Simulation summary

r2SCAN meta-GGA predicts that Zr2Ti2Al3 [P6/mmm] (no spin) has a formation energy of -0.38 eV per atom.

r2SCAN meta-GGA predicts that K5Ag3F12 [R-3, no. 148] has a formation energy of -2.17 eV per atom.

r2SCAN meta-GGA gives Bi2CoCrO6 [R3] a formation energy of -1.53 eV per atom.

r2SCAN meta-GGA predicts that KCrIrAs2 [I-4m2, no. 119] has a formation energy of -0.50 eV per atom.

DFT (PBE) gives VCrH [P4/nmm] a formation energy of -0.08 eV per atom.

r2SCAN+D3 gives CaGa2Se4 [Cc, no. 9] a formation energy of -1.09 eV per atom.

r2SCAN+U gives Ni3O4 [Pbam] a formation energy of -0.99 eV per atom.

DFT (PBE) gives Na4In3I13 [R3m, no. 160] a formation energy of -0.82 eV per atom.

r2SCAN+U gives FeCl3 [Imm2, no. 44] a formation energy of -0.97 eV per atom. As measured, FeCl3 (BiI3 type, R-3) has a formation enthalpy of -95.46 kcal/mol, or -1.035 eV/atom (298 K).

PBE0 predicts that BaPb3F8 [Pm, no. 6] has a formation energy of -2.81 eV per atom.

r2SCAN meta-GGA gives Ca2Ag3Bi3S8 [R-3m, no. 166] a formation energy of -0.85 eV per atom.

r2SCAN+rVV10 gives CsZn4As3 [P4/mmm, no. 123] a formation energy of -0.40 eV per atom.

DFT (PBE) predicts that Ni2B [I4/mcm, no. 140] has a formation energy of -0.29 eV per atom. As measured, Ni2B (I4/mcm) has a formation enthalpy of -63.8 kJ/mol (tetragonal, 298 K).

r2SCAN meta-GGA gives NiH [P63/mmc, no. 194] a formation energy of 0.00 eV per atom. Experimentally, NiH (Fm-3m) has a formation enthalpy of -4.4 kJ/mol.

r2SCAN meta-GGA gives NpB4 [P4/mbm, no. 127] a formation energy of -0.60 eV per atom.

r2SCAN+rVV10 predicts that K2ThCl6 [I4/m, no. 87] has a formation energy of -2.44 eV per atom.

r2SCAN meta-GGA gives CeHfCo4B4 [P4/mmm, no. 123] a formation energy of -0.52 eV per atom.

r2SCAN+rVV10 predicts that Lu2TaC2 [P-3m1, no. 164] has a formation energy of -0.68 eV per atom.

r2SCAN+rVV10 predicts that ZnMnSe2 [I-42d, no. 122] has a formation energy of -0.86 eV per atom.

r2SCAN meta-GGA predicts that VCrBeB2 [P42/mnm, no. 136] has a formation energy of -0.47 eV per atom.

r2SCAN meta-GGA predicts that SrGaPbH [P3m1] has a formation energy of -0.48 eV per atom.

DFT (PBE) gives NaMnCrCl6 [P-31c, no. 163] a formation energy of -1.23 eV per atom.

r2SCAN meta-GGA gives ordered Cs0.5Rb0.5CuO [Immm, no. 71] a formation energy of -1.06 eV per atom.

r2SCAN meta-GGA gives elpasolite Cs2LiLaBr6 [Fm-3m, no. 225] a formation energy of -2.11 eV per atom.